Calculated properties

monoclinic AgRh5Co6Al4 (space group #8)
functional: PBEsol
mean interatomic distance between rhodium and its 13 nearest neighbouring atoms: 2.669 Å
mean interatomic distance between silver and its 13 nearest neighbouring atoms: 2.690 Å